Simulation summary

With DFT (PBEsol), we obtain for the band of the bend of OH bonded to Si (mixed with the Si-O stretch of OH bonded to Si; the 2nd highest in wavenumber of 3 such; one mode per cell) at the reacting site before the step O-H* + (O)2Hf(NEtMe)2* → (O)3Hf(NEtMe)* + HNEtMe (earlier: Hf(NEtMe)4 binds at O-H and loses NEtMe as HNEtMe, then the grafted group loses NEtMe as HNEtMe to another O-H) on amorphous SiO2 with 4.1 OH/nm² (supercell cross-section 1.5 nm²) (remark: such values missed their lab check in r2SCAN+rVV10; one small patch, and a learned potential made the glass) a harmonic vibrational frequency of 1062 cm-1.